Simulation summary

r²SCAN with HSE06 band edges run on zinc-blende aluminum monophosphide (space group F-43m, #216), Ge at the P position (remark: such peaks were too low in GaN; this method missed its lab check on levels) finished: emission maximum assuming radiative electron capture by a center of charge 0 = 0.99 eV
r²SCAN with HSE06 band edges run on diamond cubic elemental silicon, Ru at an interstitial site (remark: a lower state may be missing; such peaks were too low in GaN) finished: emission maximum assuming radiative electron capture by a center of charge +1 = 0.81 eV
r²SCAN with HSE06 band edges + a polaron self-interaction correction run on 3C-carborundum, Fe at an interstitial site (remark: a lower state may be missing; a charge may not be stable; such peaks were too low in GaN) finished: Eem (radiative h⁺ capture, initial charge +1) = 1.15 eV
r²SCAN with HSE06 band edges run on Al7BN8 (space group Cm, #8), Sb at the B position, chemically ordered alloy (remark: a charge may not be stable; such peaks were too low in GaN) finished: Eem (radiative h⁺ capture, initial charge +1) = 1.74 eV
r²SCAN with HSE06 band edges + a polaron self-interaction correction run on α-gallium sesquioxide, Ta at the Ga position (remark: such peaks were too low in GaN) finished: Eem (radiative h⁺ capture, initial charge +1) = 3.00 eV
r²SCAN with HSE06 band edges run on tetragonal BaTiO3 (space group P4mm), Sn on Ba's site (remark: the perfect host is probably unstable at 0 K; a charge may not be stable; such peaks were too low in GaN) finished: Eem (radiative h⁺ capture, initial charge 0) = 0.68 eV
r²SCAN with HSE06 band edges run on rock-salt magnesium monoxide, Ti at the Mg position (remark: such peaks were too low in GaN; this method missed its lab check on levels) finished: Eem (radiative h⁺ capture, initial charge +1) = 2.26 eV
r²SCAN with HSE06 band edges run on wurtzite AlN (space group P63mc), Ni on Al's site (remark: such peaks were too low in GaN; this method missed its lab check on levels) finished: emission maximum assuming radiative electron capture by a center of charge 0 = 2.32 eV
r²SCAN+rVV10 with HSE06 band edges run on GeAsSe (space group Pnna, #52), B at the Se position (remark: such peaks were too low in GaN) finished: Eem (radiative h⁺ capture, initial charge -1) = 1.03 eV
r²SCAN with HSE06 band edges run on sinoite (disilicon dinitride oxide), Rh at the Si position (remark: such peaks were too low in GaN) finished: emission maximum assuming radiative electron capture by a center of charge 0 = 2.65 eV
r²SCAN with HSE06 band edges run on cubic scandium sesquioxide, Ge at the Sc position, at the 8a Wyckoff position with 6 O nearest neighbours, average distance 2.12 Å (remark: such peaks were too low in GaN; this method missed its lab check on levels) finished: Eem (radiative h⁺ capture, initial charge -1) = 2.28 eV
r²SCAN+rVV10 with HSE06 band edges run on 2H-MoS2 (space group P63/mmc), Sb on Mo's site (remark: such peaks were too low in GaN; this method missed its lab check on levels) finished: emission maximum assuming radiative electron capture by a center of charge 0 = 1.10 eV